Computed values

compound	space group	functional	remark	ΔE_mix vs. P42/nmc HfO2 and P42/nmc TiO2 [meV atom⁻¹]
hafnium titanate	I41/a	HSE06	doubtful: it includes the strain energy of another functional's geometry	-68.71
Hf3TiO8	I-42m	SevenNet-l3i5 (machine-learned potential)	doubtful: the cell and its end members may not have kept one structure	-25.36